{"compound": "Ca₂BiF₇", "space_group": "I4/mmm", "method": "PBEsol, harmonic", "lowest Γ-point optical phonon frequency (PBEsol, negative if imaginary) [cm^-1]": -140, "highest Γ-point phonon frequency without LO-TO splitting (PBEsol) [cm^-1]": 429, "minimum phonon wavenumber over wave vectors that double the unit cell (DFT-PBEsol, negative when imaginary) [cm^-1]": -145, "largest imaginary phonon frequency from PBEsol (shown as negative, 0 if none) [cm^-1]": -145, "PBEsol highest phonon frequency ω_max [cm^-1]": 462}
{"compound": "Li₂CaTiO₄", "space_group": "Pmn2₁", "system": "element: Ti", "method": "PBEsol, harmonic", "lowest Γ-point optical phonon frequency (PBEsol, negative if imaginary) [cm^-1]": 117, "highest Γ-point phonon frequency without LO-TO splitting (PBEsol) [cm^-1]": 778, "minimum phonon wavenumber over wave vectors that double the unit cell (DFT-PBEsol, negative when imaginary) [cm^-1]": 48, "largest imaginary phonon frequency from PBEsol (shown as negative, 0 if none) [cm^-1]": 0, "PBEsol highest phonon frequency ω_max [cm^-1]": 848, "average phonon frequency (PBEsol) [cm^-1]": 378}
{"compound": "ThRu₄Sb₁₂", "space_group": "Im3̄", "method": "PBEsol, harmonic", "lowest Γ-point optical phonon frequency (PBEsol, negative if imaginary) [cm^-1]": 27, "highest Γ-point phonon frequency without LO-TO splitting (PBEsol) [cm^-1]": 250, "minimum phonon wavenumber over wave vectors that double the unit cell (DFT-PBEsol, negative when imaginary) [cm^-1]": 24, "largest imaginary phonon frequency from PBEsol (shown as negative, 0 if none) [cm^-1]": 0, "PBEsol highest phonon frequency ω_max [cm^-1]": 266, "average phonon frequency (PBEsol) [cm^-1]": 148}
{"compound": "La₂Os₂I", "space_group": "P6₃/mmc", "system": "element: Os", "method": "PBEsol, harmonic", "lowest Γ-point optical phonon frequency (PBEsol, negative if imaginary) [cm^-1]": 23, "highest Γ-point phonon frequency without LO-TO splitting (PBEsol) [cm^-1]": 140, "minimum phonon wavenumber over wave vectors that double the unit cell (DFT-PBEsol, negative when imaginary) [cm^-1]": 15, "largest imaginary phonon frequency from PBEsol (shown as negative, 0 if none) [cm^-1]": 0, "PBEsol highest phonon frequency ω_max [cm^-1]": 164, "average phonon frequency (PBEsol) [cm^-1]": 82}
{"compound": "Li₂AgAuO₄", "space_group": "P4₂/mnm", "system": "element: Li", "method": "PBEsol, harmonic", "lowest Γ-point optical phonon frequency (PBEsol, negative if imaginary) [cm^-1]": 61, "highest Γ-point phonon frequency without LO-TO splitting (PBEsol) [cm^-1]": 647, "minimum phonon wavenumber over wave vectors that double the unit cell (DFT-PBEsol, negative when imaginary) [cm^-1]": 26, "largest imaginary phonon frequency from PBEsol (shown as negative, 0 if none) [cm^-1]": 0, "PBEsol highest phonon frequency ω_max [cm^-1]": 667, "average phonon frequency (PBEsol) [cm^-1]": 378}
{"compound": "RbScInSe₃", "space_group": "C2/m", "method": "PBEsol, harmonic", "lowest Γ-point optical phonon frequency (PBEsol, negative if imaginary) [cm^-1]": 43, "highest Γ-point phonon frequency without LO-TO splitting (PBEsol) [cm^-1]": 263, "minimum phonon wavenumber over wave vectors that double the unit cell (DFT-PBEsol, negative when imaginary) [cm^-1]": 16, "largest imaginary phonon frequency from PBEsol (shown as negative, 0 if none) [cm^-1]": 0, "PBEsol highest phonon frequency ω_max [cm^-1]": 273, "average phonon frequency (PBEsol) [cm^-1]": 127}
{"compound": "Sr₃Al₂C₁₂", "space_group": "P6̄m2", "system": "element: C", "method": "PBEsol, harmonic", "lowest Γ-point optical phonon frequency (PBEsol, negative if imaginary) [cm^-1]": 51, "highest Γ-point phonon frequency without LO-TO splitting (PBEsol) [cm^-1]": 1480, "minimum phonon wavenumber over wave vectors that double the unit cell (DFT-PBEsol, negative when imaginary) [cm^-1]": 27, "largest imaginary phonon frequency from PBEsol (shown as negative, 0 if none) [cm^-1]": 0, "PBEsol highest phonon frequency ω_max [cm^-1]": 1480, "average phonon frequency (PBEsol) [cm^-1]": 650}
{"compound": "K₂HgSnTe₄", "space_group": "I4̄2m", "method": "PBEsol, harmonic", "lowest Γ-point optical phonon frequency (PBEsol, negative if imaginary) [cm^-1]": 27, "highest Γ-point phonon frequency without LO-TO splitting (PBEsol) [cm^-1]": 183, "minimum phonon wavenumber over wave vectors that double the unit cell (DFT-PBEsol, negative when imaginary) [cm^-1]": 20, "largest imaginary phonon frequency from PBEsol (shown as negative, 0 if none) [cm^-1]": 0, "PBEsol highest phonon frequency ω_max [cm^-1]": 188, "average phonon frequency (PBEsol) [cm^-1]": 90}